According to r2SCAN, the (110) surface of Ta3VW2 [P4/mmm] (9.0 Å film) has a surface energy of 2.85 J/m^2. According to r2SCAN, tin at the aluminum position in ScTiCu4GaAl [P4/mmm] (substituted fraction x = 1/4) has a ΔE_sub of 0.84 eV.